[PET-OMat-S (machine-learned potential)] Ir5Ge7 (space group I4mm), Fe substituting for Ir (5-fold site), 1 in 15: substitutional energy = 0.44 eV
[r2SCAN] ordered RuAs1.5P0.5 (space group Pm), Co atom occupying a Ru lattice site (next to 5 As and 1 P), on 1 of 8 sublattice sites: substitutional energy = 0.71 eV
[r²SCAN+D3(BJ)+SOC] Nb3S4 (space group P63/m), F atom occupying a S lattice site (6-fold site), on 1 of 16 sublattice sites: substitutional energy = -0.53 eV
[r2SCAN] Rh4Cu5 (space group I4/mmm), Ni substituting for Cu (next to 4 Cu and 8 Rh), 1 in 15: substitutional energy = 0.06 eV
[r2SCAN] VSiC2 (space group P3m1), Ga substituting for Si (site 2 of 3), 1 in 12: substitutional energy = 1.16 eV
[r²SCAN+rVV10] L12 TiIr3 (space group Pm-3m), Pt substituting for Ti, 1 in 8: substitutional energy = 3.81 eV
[r2SCAN] BaIr2Ga3 (space group Cmcm), Al substituting for Ga (6-fold site), 1 in 12: substitutional energy = -0.49 eV
[BEEF-vdW] L21 MnIr2Ga, Fe atom occupying a Mn lattice site, on 1 of 8 sublattice sites (remark: doubtful: it includes the strain energy of another functional's geometry): substitutional energy = 0.41 eV
[HSE06] KBrF6 (space group R-3m), Na substituting for K, 1 in 8: substitutional energy = 0.84 eV
[PET-MAD-S 1.6 (machine-learned potential)] Pd5ZnBi (space group P4/mmm), Sb atom occupying a Bi lattice site, on 1 of 4 sublattice sites: substitutional energy = -0.75 eV
[PBEsol] SrGe2O5 (space group P-1), Sb atom occupying a Ge lattice site (site 1 of 3), on 1 of 8 sublattice sites: substitutional energy = 1.82 eV
[WC] RbNaS (space group P4/nmm), Cd atom occupying a Na lattice site, on 1 of 8 sublattice sites (remark: doubtful: it includes the strain energy of another functional's geometry): substitutional energy = 1.90 eV
[BLYP] CaGa4 (space group I4/mmm), La atom occupying a Ca lattice site, on 1 of 9 sublattice sites (remark: doubtful: it includes the strain energy of another functional's geometry): substitutional energy = -0.39 eV
[vdW-DF-C09] SrMgIn3 (space group I-4m2), Pb atom occupying an In lattice site (5-fold site), on 1 of 15 sublattice sites (remark: doubtful: it includes the strain energy of another functional's geometry): substitutional energy = 0.31 eV
[MS-B86bl] Zr4ZnGaC2 (space group P-6m2), Nb substituting for Zr (site 1 of 2), 1 in 16 (remark: doubtful: it includes the strain energy of another functional's geometry): substitutional energy = 0.19 eV
[r2SCAN] BaTiO3 (space group Amm2), Y atom occupying a Ba lattice site, on 1 of 8 sublattice sites: substitutional energy = -0.18 eV
[PBEsol] Al5Sb3Te3 (space group Pm), I atom occupying a Te lattice site (2-fold site), on 1 of 9 sublattice sites: substitutional energy = 0.24 eV
[HSE06] B2 RhIn, Ga atom occupying an In lattice site, on 1 of 16 sublattice sites: substitutional energy = -0.23 eV
[r2SCAN] ScAlO3 perovskite (space group Pnma), Rh atom occupying a Sc lattice site, on 1 of 8 sublattice sites: substitutional energy = 8.58 eV
[PBEsol] D019 Ti3Sn (space group P63/mmc), Bi substituting for Sn, 1 in 6: substitutional energy = 0.78 eV
[HSE06] TiMo3S5Se3 (space group Cm), N atom occupying a Se lattice site (site 2 of 3), on 1 of 6 sublattice sites (remark: doubtful: it includes the strain energy of another functional's geometry): substitutional energy = 1.75 eV
[OFR2] Zn7S4Se3 (space group Cm), Cd atom occupying a Zn lattice site (site 4 of 7), on 1 of 14 sublattice sites (remark: doubtful: it includes the strain energy of another functional's geometry): substitutional energy = 0.45 eV
[r2SCAN] Cs2HfBrI5 (space group I4mm), Rb atom occupying a Cs lattice site, on 1 of 8 sublattice sites: substitutional energy = 0.30 eV
[rVV10] InGa5Se2S4 (space group Cm), Te atom occupying a Se lattice site (site 2 of 2), on 1 of 6 sublattice sites: substitutional energy = 0.62 eV